{"formula": "ScSi2NbTe8", "sg": "Cm", "case": "neutral V_Si (next to 1 Nb and 3 Te), calculated in a cell of 36 atoms", "xc": "HSE", "remark": "doubtful: the step to a band edge, which was taken from another method's bands, may not hold here", "calculated HOMO-LUMO gap [eV]": 0.000}
{"formula": "Na6Cl5Br", "sg": "P2/m", "xc": "GGA-PBE", "lattice constant a [Å]": 5.751, "b-axis length [Å]": 5.748, "lattice constant c [Å]": 9.078}